First-principles data

According to HSE06, Ga on the Zr site (Ga_Zr) in monoclinic zirconium dioxide (charge +1, spin 1, about C1 symmetry, nucleus: Zr with 7 O at 2.06 to 2.27 Å, 3.72 Å from the atom with the most spin) (remark: a lower, rearranged state exists; the isotropic part is numerically unsure by about 3 MHz; the isotropic part lacks core polarization) has a ⁹¹Zr isotropic hyperfine coupling constant of 6.90 MHz.